DFT results

We ran MACE-MPA-0 (machine-learned potential) on BaMg2O3 in Immm and found that its volume is 13.7 Å³/atom. We ran HSE06+D3 on C₆H₁₆Al₂Cl₄N₂ in No. 2 and found that its volume is 11.4 Å³/atom. We ran HSE03 on Hf₃Pd₂Al₃ in No. 189 and found that its volume is 18.4 Å³/atom. When GeIrF₆ in No. 143 is calculated with SevenNet-0 (machine-learned potential), the volume is 13.5 Å³/atom.